DFT results

C24H10F24N10Rh2 (space group P-1)
functional: HISS
calculated lowest direct bandgap: 5.260 eV

La3Ni2Ge2 (space group Immm)
functional: HSE03+SOC
average DOS within approximately ±0.2 eV of the Fermi level: 0.633 states/eV per atom

HfPdSb (space group P-62m)
functional: AM05
average DOS within approximately ±0.2 eV of the Fermi level: 0.746 states/eV per atom

NiAuSn6 (space group R-3)
functional: HSE06
average DOS within approximately ±0.2 eV of the Fermi level: 0.295 states/eV per atom